First-principles data

compound; symmetry; functional; shear modulus G [GPa]; Young's modulus [GPa]
Rb3SbS3; P213, cubic; DFT-r2SCAN; 8; 20
Li3MgPd2; Pmm2, orthorhombic; r2SCAN+rVV10; 21; 55
TaZn2Al; P4/mmm, tetragonal; DFT-r2SCAN; 95; 233
MgCoO3; Cmcm; DFT-r2SCAN; 92; 241
CaLaCrMoO6; Pc; DFT-r2SCAN; 82; 214
LiLa2FeO6; R-3, rhombohedral; r2SCAN+U; 65; 168
Ta2Pd9Ag; I4/mmm; DFT-r2SCAN; 77; 205
Rb2NaAu2; Immm, orthorhombic; DFT-r2SCAN; 7; 17
Al7Ta16AsO48; Fmmm, orthorhombic; DFT-r2SCAN; 124; 319
CaCdSn2As4; I-4; r2SCAN+rVV10; 13; 36
Ge5Te6; R-3m; DFT-r2SCAN; 8; 22
half-Heusler HoPtSb; -; DFT-r2SCAN; 55; 142